DFT results

## acid hydrolysis of the Si-C bond of Si(OH)3-CF3 by H3O⁺ in water (cluster model of an as-deposited or plasma-treated low-k film), 1 M etchant, 3 more waters treated explicitly, associative channel
ωB97M-V/SMD//B3LYP-D4 results
remark: this method missed its lab check; probably too high, as the hydronium must stay beside the bond
Gibbs free energy of the reactant complex relative to the separated reactants at 25 °C: 31.2 kJ mol⁻¹
ΔG at 25 °C from the separated reactants to the first transition state (Si–O bond formation with hydrogen transfer): 100.4 kJ mol⁻¹
Gibbs free energy of the intermediate (adduct) relative to the separated reactants at 25 °C: 85.7 kJ mol⁻¹
Gibbs free energy of TS2 (Si–C bond cleavage with 2 H transfers) relative to the separated reactants at 25 °C: 146.5 kJ mol⁻¹
ΔG(separated reactants → product complex) at 25 °C: -70.6 kJ mol⁻¹

## aqueous cleavage of the Si-Ge bond of SiH2-Ge on an edge of a ten-atom cage cut from silicon and capped with H, as on a (100) face, with Si elsewhere (a cluster model of SiGe) by HF2⁻, 1 M etchant, 3 more waters treated explicitly, associative channel
r2SCAN-D4/SMD//B3LYP-D4 results
remark: this method missed its lab check
Gibbs free energy of the reactant complex relative to the separated reactants at 25 °C: 26.9 kJ mol⁻¹
G(TS1) − G(separated reactants) for Si–F formation at 25 °C: 57.6 kJ mol⁻¹
ΔG for forming the first intermediate, an adduct, from the separate reactants at 25 °C: 45.2 kJ mol⁻¹
relative free energy of the bond-cleaved second intermediate bearing a new group on its center (25 °C, sum of isolated reactants set to zero): 57.5 kJ mol⁻¹
Gibbs free energy of TS3 (H transfer) relative to the separated reactants at 25 °C: 56.0 kJ mol⁻¹
ΔG(separated reactants → product complex) at 25 °C: -23.1 kJ mol⁻¹

## the aqueous cleavage of the Ga-N bond of Ga(NH2)2(NH3)-NHGa(NH2)2(NH3) (a cluster model of GaN) by H2O2 (keeping its O-O bond), 3 further explicit waters, etchant at 1 mol/L, a path on which the metal first binds the new group
PBE0-D3(BJ)/SMD//B3LYP-D4 results
remark: this method missed its lab check; includes the metal's uptake of water; the metal may hold too few waters; forms with a further bridge, which can be much lower, were left out
Gibbs free energy of the reactant complex relative to the separated reactants at 25 °C: -119.5 kJ mol⁻¹
G(TS1) − G(separated reactants) for Ga–O formation at 25 °C: -84.8 kJ mol⁻¹
ΔG(separated reactants → intermediate) at 25 °C, with the bond still intact and a new ligand other than water on the metal: -114.6 kJ mol⁻¹
relative free energy of TS2 at 25 °C (Ga-N cleavage, separated reactants taken as zero): -79.7 kJ mol⁻¹
ΔG(separated reactants → product complex) at 25 °C: -119.2 kJ mol⁻¹

## the aqueous cleavage of the Ti-O bond of Ti(OH)3-OTi(OH)3 (a cluster model of TiO2) by F⁻, 1 further explicit water, etchant at 1 mol/L, a path on which the metal first binds the new group
LC-ωPBE-D3(BJ)/SMD//B3LYP-D4 results
remark: this method missed its lab check; includes the metal's uptake of water; the metal may hold too few waters; with so few waters the separated reactants lie too high, so the etchant seems too reactive; forms with a further bridge, which can be much lower, were left out
Gibbs free energy of the reactant complex relative to the separated reactants at 25 °C: -26.1 kJ mol⁻¹
G(TS1) − G(separated reactants) for Ti–F formation at 25 °C: -4.8 kJ mol⁻¹
ΔG(separated reactants → intermediate) at 25 °C, with the bond still intact and a new ligand other than water on the metal: -48.7 kJ mol⁻¹
relative free energy of TS2 at 25 °C (Ti-O cleavage, separated reactants taken as zero): -5.4 kJ mol⁻¹
ΔG(separated reactants → product complex) at 25 °C: -21.9 kJ mol⁻¹

## Si–O bond scission in SiF3-OSi(OH)3, a molecular model of SiO2, via acidic hydrolysis with H3O⁺ in water, 1 M etchant, 4 more waters treated explicitly, associative channel
ωB97M-V/C-PCM//B3LYP-D4 results
remark: this method missed its lab check; probably too high, as the hydronium must stay beside the bond
Gibbs free energy of the reactant complex relative to the separated reactants at 25 °C: 32.8 kJ mol⁻¹
G(TS1) − G(separated reactants) for Si–O formation at 25 °C: 50.8 kJ mol⁻¹
ΔG for forming the first intermediate, an adduct, from the separate reactants at 25 °C: 40.8 kJ mol⁻¹
free energy of intermediate 2 (an adduct) with respect to the isolated reactants at 25 °C: 60.5 kJ mol⁻¹
Gibbs free energy of TS3 (H transfer) relative to the separated reactants at 25 °C: 67.9 kJ mol⁻¹
relative free energy ΔG of the adduct INT3 at 25 °C with the separated reactants as reference: 62.6 kJ mol⁻¹

## the aqueous cleavage of the Ge-Ge bond of GeH2(OH)-GeH3 (a cluster model of germanium) by acid hydrolysis with H3O⁺, 3 further explicit waters, etchant at 1 mol/L, direct path with no adduct
PBE0-D3(BJ)/SMD//B3LYP-D4 results
remark: this method missed its lab check; probably too high, as the hydronium must stay beside the bond
Gibbs free energy of the reactant complex relative to the separated reactants at 25 °C: 15.7 kJ mol⁻¹
Gibbs energy of the transition state relative to the separated reactants (Ge-O forming, Ge-Ge breaking and H transfer, 25 °C): 177.7 kJ mol⁻¹
ΔG(separated reactants → product complex) at 25 °C: 26.9 kJ mol⁻¹

## hydrolysis of the Ti–O bond in the TiO2 cluster model Ti(OH)3-OTi(OH)3 by H2O in aqueous solution, no additional explicit H2O molecules, 1 mol/L etchant, hydrolytic route
LC-ωPBE-D3(BJ)/SMD//B3LYP-D4 results
remark: this method missed its lab check; includes the metal's uptake of water; the metal may hold too few waters; forms with a further bridge, which can be much lower, were left out
Gibbs free energy of the reactant complex relative to the separated reactants at 25 °C: 4.1 kJ mol⁻¹
free energy change from the separate reactants to the Ti-O bond-breaking transition state at 25 °C: 48.7 kJ mol⁻¹
ΔG(separated reactants → product complex) at 25 °C: 34.5 kJ mol⁻¹

## aqueous-phase reaction of HF2⁻ and NH4⁺ with the silicon cluster model SiH2(OH)-SiH3 that breaks the Si–Si bond, 3 more waters included explicitly, 1 mol dm⁻³ etchant with its components already associated, proceeds associatively
ωB97M-V/SMD//B3LYP-D4 results
remark: this method missed its lab check
Gibbs free energy of the reactant complex relative to the separated reactants at 25 °C: 25.0 kJ mol⁻¹
ΔG for forming the first intermediate, an adduct, from the separate reactants at 25 °C: 15.9 kJ mol⁻¹
G(TS2) − ΣG(isolated reactants) for the Si–F bond-forming step at 25 °C: 60.4 kJ mol⁻¹
free energy of intermediate 2 (an adduct) with respect to the isolated reactants at 25 °C: 42.2 kJ mol⁻¹
ΔG(TS3) vs. separated reactants, Si–Si bond breaking, T = 25 °C: 68.6 kJ mol⁻¹
Gibbs free energy of intermediate 3 (bond cleaved, new group on the central atom) relative to the separated reactants at 25 °C: 42.1 kJ mol⁻¹